Computed values

| compound | case | method | remark | Al 2p3/2 binding energy shift relative to the substrate peak [eV] |
|---|---|---|---|---|
| pristine AlN (10-10) facet | surface Al atom (bonded to 3 N, and to F of the adsorbate; level with the adsorbate-free surface's top heavy atom; one of 4 alike) beside reacted MoF6 (split into F4Mo (on Al and N) and 2 × F (on Al)), adsorbate coverage of 1.08 per nm² | HSE06 ΔSCF on r2SCAN+rVV10 geometries | its lab check passed, but had no case like this; other products may be lower | 0.61 |
| clean amorphous Al2O3 | surface Al atom (bonded to 5 O; 2.5 Å below the adsorbate-free surface's top heavy atom) beside reacted ZnEt2 (split into C2H5Zn (on O) and C2H5 (on Al)), adsorbate coverage of 0.90 per nm² | HSE06 ΔSCF on r2SCAN+rVV10 geometries | its lab check passed, but had no case like this; one small patch, and a learned potential made the glass; other products may be lower | 0.52 |